Ru at the Zn position (Ru_Zn) in zinc-blende ZnS was studied in DD-RSH-CAM, where its distance from the Ru atom to its nearest neighbour, S (charge -1) equals 2.40 Å and its displacement of the Ru atom from the lattice site (charge -1) equals 0.01 Å.

Within rev-vdW-DF2, an antiparallel bilayer of H-WTe2 on ZrS2 sliding from AbC AcA to AbC BaB stacking (sites lettered from the bottom, anions in capitals, strained to a common lattice) (remark: not checked against measurements) is found to have a lattice constant of 3.589 Å.

Within r2SCAN meta-GGA, a Zn atom (with a share of the trapped electrons; neighbours O at 1.85 and 2.36 Å; nearest metal Ga at 2.39 Å; 1.89 Å from the defect) at an O vacancy (charge 0; the missing O was bonded to 2 Ga and 1 Zn; nearest metals Ga at 1.7 Å, Zn at 1.9 Å, Ga at 2.9 Å, Ga at 3.0 Å and Ga at 3.6 Å) in Ga-Zn-O in the amorphous phase (Ga:Zn at. ratio 1:1) (remark: such values missed their lab check; a learned potential made the glass; includes a lasting rearrangement of the glass) is found to have a quadrupole coupling C_Q of ⁶⁷Zn of -53.4 MHz and a field-gradient asymmetry η of 0.36.

Within r²SCAN+rVV10, a single Ir adatom at a close-packed step of Pt(100) (remark: this method missed its lab check on barriers; the adatom is metastable, as it's lower once it enters or rearranges the surface; functionals disagree on its spin) is found to have a hopping barrier on the upper terrace of 1.420 eV, a hopping barrier along the step's foot of 0.971 eV, a barrier for descending the step by a hop, from its upper edge of 1.360 eV, a Ehrlich-Schwoebel barrier by a hop (descent saddle less terrace saddle) of -0.016 eV, a barrier for descending the step by exchange, from its upper edge of 0.484 eV and a Ehrlich-Schwoebel barrier by exchange (descent saddle less terrace saddle) of -0.892 eV.

An O vacancy defect complexed with Sr at the Zr position (Vac_O–Sr_Zr) in monoclinic zirconia (charge -1, spin 1/2, on the O site with 3 Zr at a mean 2.09 Å, about C1 symmetry) was studied in HSE06 hybrid DFT, where its net spin on all the O atoms equals 0.29 electrons, its net spin on all the Sr atoms equals 0.15 electrons and its net spin on all the Zr atoms equals 0.56 electrons.

The band of the C-C stretch of CH bonded to two C and Hf (2 modes per cell) at the reacting site after the step O-H* + (O)2Hf(C5H5)(NMe2)* → (O)3Hf(C5H5)* + HNMe2 (earlier: HfCp(NMe2)3 binds at O-H and loses NMe2 as HNMe2, then the grafted group loses NMe2 as HNMe2 to another O-H) on amorphous SiO₂ surface with 4.1 OH groups per nm² (1.5 nm² cell) was studied in DFT (PBEsol) (remark: not checked against measurements; one small patch, and a learned potential made the glass; the product may have lower forms), where its infrared intensity (per cell, field normal to the surface) equals 0.0 km/mol.

Within DD-r²SCAN, N at the O position complexed with Mg at the Sc position (N_O–Mg_Sc) in bixbyite scandium oxide (in its lowest form at each charge) (remark: not checked against measurements) is found to have a transition level above valence band (+3/+2) of 1.53 eV, a pressure coefficient of the transition level's height above the valence band (+3/+2) of -16 meV/GPa and a pressure coefficient of the transition level's depth below the conduction band (+3/+2) of 24 meV/GPa.

Within harmonic transition-state theory on optB88-vdW//rev-vdW-DF2, the dissociation of adsorbed SiH₃CH₃ into adsorbed SiH₂CH₃ and H on the Si-terminated C54-TiSi₂(111) surface precovered with 10.3 CH₃/nm² (1.36 nm² cell) (remark: the same calculation in rev-vdW-DF2 missed its lab check on clean surfaces' barriers; the layer has a lower arrangement that the search missed; the barrier may be too high, as the path starts above the reactants' lowest state; the surface itself rearranges; counts from the reactant's rearranged layer; may include a further rebuilding of the surface) is found to have a log10 of the reaction probability per collision from the gas (300 °C, if the layer doesn't block it) of -22.6.

the aqueous cleavage of the Si-Cl bond of Si(SiH3)3-Cl (a cluster model of silicon after a halogen's etch) by OH⁻ (1 further explicit water, etchant at 1 mol/L, direct path with no adduct) was studied in ωB97M-V/C-PCM//B3LYP-D4 (remark: this method missed its lab check; the change with temperature is unreliable; rough, as its top isn't a saddle; with so few waters the barrier may be far off), where its log10 of the Eyring rate per bond in s⁻¹ (80 °C, 1 mol/L of etchant) equals 7.3.

Within r2SCAN meta-GGA, h-BN-like Al₀.₇₅Sc₀.₂₅N with 6.25% Si and 2.08% compensating vacancies on the cation sublattice, constrained to be planar (clamped to the wurtzite phase's (0001) plane at -3% biaxial strain, one quasi-random Al32Sc12Si3N48 cell) (remark: the same calculation in HSE06 missed its lab check) is found to have a calculated band gap (counting any defect levels) of 2.58 eV.

Within ωB97M-V/SMD//B3LYP-D4, the fourth transition state in the aqueous cleavage of the B-N bond of B(NH2)2-NHB(NH2)2 (a cluster model of boron nitride) by HF with H3O⁺ (3 further explicit waters, etchant at 1 mol/L, its parts already together, associative path; at this point: H transfer) is found to have a B-N Wiberg bond order (bond to the leaving group) of 0.69, an intrinsic atomic orbital charge on the central B of 0.90 e and an intrinsic atomic orbital charge on the leaving N of -0.71 e.

Within G0W0@ωB97X-D3(BJ)//ωB97X-D3(BJ), gaseous Y(NH2) (name: amidoyttrium) (remark: not checked against measurements) is found to have a binding energy of occupied level 1 (counted from the highest, with levels of like energy grouped) of 6.0 eV, a binding energy of occupied level 2 (counted from the highest, with levels of like energy grouped) of 9.6 eV, a binding energy of occupied level 3 (counted from the highest, with levels of like energy grouped) of 12.5 eV, a binding energy of occupied level 4 (counted from the highest, with levels of like energy grouped) of 15.9 eV, a binding energy of occupied level 5 (counted from the highest, with levels of like energy grouped) of 25.3 eV and a binding energy of occupied level 6 (counted from the highest, with levels of like energy grouped) of 33.3 eV.

Within RPBE//rev-vdW-DF2, the reaction Zn(C2H5)* + WOF4* → Zn(C2H5)F* + WOF3* on W(110) (remark: a lower path, on which other bonds change too, may exist; only an estimate, as no saddle converged) is found to have an activation barrier from the separately adsorbed reactants of 1.20 eV.

An O atom (bonded to 2 In and 2 Zn at 1.93 to 2.42 Å) in In-Zn-O in the amorphous phase (In:Zn at. ratio 2:1) (defect-free, quenched sample 6) was studied in HSE06 on r²SCAN geometries (remark: such values missed their lab check; a learned potential made the glass), where its quadrupole coupling C_Q of ¹⁷O equals 6.02 MHz.

the second intermediate in the aqueous cleavage of the Si-N bond of SiF3-NHSi(NH2)3 (a cluster model of silicon nitride) by F⁻ (3 further explicit waters, etchant at 1 mol/L, associative path; at this point: adduct) was studied in B3LYP-D4/C-PCM, where its Si-N distance (bond to the leaving group) equals 1.815 Å, its Si-O distance (new bond) equals 2.005 Å and its angle between the new bond and the bond to the leaving group equals 89 degrees.

Within r2SCAN meta-GGA, an O atom (bonded to 2 Ga and 1 Zn; 2.79 Å from the defect) at an O vacancy (charge +2; the missing O was bonded to 2 Ga and 1 Zn; nearest metals Zn at 2.1 Å, Ga at 2.4 Å, Ga at 2.6 Å, Ga at 2.9 Å and Ga at 3.2 Å) in Ga-Zn-O in the amorphous phase (Ga:Zn at. ratio 5:1) (remark: such values missed their lab check; a learned potential made the glass) is found to have a quadrupole coupling C_Q of ¹⁷O of 5.55 MHz and a field-gradient asymmetry η of 0.55.